crystal	space group	system	theory	remark	result
PdS6Br2	P-1	uniaxial [001] strain of +1%, laterally clamped	DFT-LDA	-	conduction-band effective mass 1.12 m₀
intermetallic La5Ag4Cd	P4/mmm	biaxial ε∥ = +1%, (001) plane	r²SCAN	-	a-axis length 3.863 Å; lattice constant c 19.08 Å; density ρ 7.222 g/cc; mean nearest-neighbor separation 3.318 Å; d_min(Ag–first shell) 3.306 Å; longest Ag–X distance (X = first-shell neighbor) 3.333 Å
intermetallic Mn3Cu	Pmmn	[001] axis strained uniaxially by -1.5%	GGA-PBEsol	doubtful	longest Mn–X distance (X = first-shell neighbor) 2.517 Å; mean transverse strain ε_trans 0.589 %
intermetallic Ni3Pt4Cu	P4/mmm	pressurized to 2.5 GPa	r²SCAN	-	magnetization M 0.52 Bohr magnetons per atom
lutetium aluminum niobium oxide (Lu2AlNbO7)	Cm	biaxial ε∥ = +0.8%, (001) plane	r²SCAN	-	longest Al–X distance (X = first-shell neighbor) 1.808 Å; strain perpendicular to the (001) plane -0.862 %
Ge3Si2C	P3m1	+3% uniaxial strain along [0001]	r²SCAN	-	a-axis length 3.677 Å; lattice constant c 19.04 Å; density ρ 4.262 g/cc; mean nearest-neighbor separation 2.204 Å; d_min(Ge–first shell) 2.051 Å; longest Ge–X distance (X = first-shell neighbor) 2.533 Å
cesium potassium phosphide (CsK5P2)	P3m1	lattice fixed to that of RbK5P2	HSEsol	-	calculated minimum direct band gap 0.996 eV
Mg2PdAl	P4/mmm	-1.2% uniaxial strain along [100]	HSE	-	average DOS within approximately ±0.2 eV of the Fermi level 0.283 states/eV per atom; Fermi velocity averaged over the Fermi surface 11.11 10⁵ m/s
C18H14O2Se2	P-1	biaxial ε∥ = -1.5%, (010) plane	r2SCAN+rVV10+SOC	doubtful	conduction-band effective mass 1.03 m₀
NiAs-type IrSn	P6_3/mmc	-	HSE	-	average DOS within approximately ±0.4 eV of the Fermi level 0.303 states/eV per atom
Zr4ZnC2Bi	P-6m2	-2% biaxial strain in the (10-10) plane	MACE-MPA-0 (machine-learned potential)	-	volume per atom 17.5 Å3/atom
intermetallic Ti2WPt3	P3m1	pressurized to 3 GPa	r²SCAN	-	magnetization M 0.27 Bohr magnetons per atom